DFT results

HfO2 (Pca21), N on O's site, charge +2, spin 1/2, on the O site with 3 Hf at a mean 2.10 Å, about C1 symmetry, nucleus: Hf with 7 O at 2.03 to 2.42 Å, 3.22 Å from the atom with the most spin
functional: hybrid DFT (HSE06)
remark: the electron may be partly the host's own
local spin population from Voronoi analysis: 0.007 electrons
site-projected net spin of p character (PAW sphere): 0.001 electrons
d-orbital spin population in the atom's PAW sphere: 0.004 electrons

Pd9Si2 (No. 62)
functional: RPBE//rev-vdW-DF2
remark: counts from a falsely ferromagnetic state of an element
harmonic formation enthalpy at 298 K: -0.443 eV per atom